| Crystal | Space group | Case | Method | Average volume per atom [Å³ per atom] |
|---|---|---|---|---|
| KLuTe2 | R-3m, rhombohedral | - | SevenNet-0 (machine-learned potential) | 35.0 |
| Ag2ZnSnTe4 | I-4, tetragonal | +2.25% biaxial strain in the (001) plane | HSEsol | 31.5 |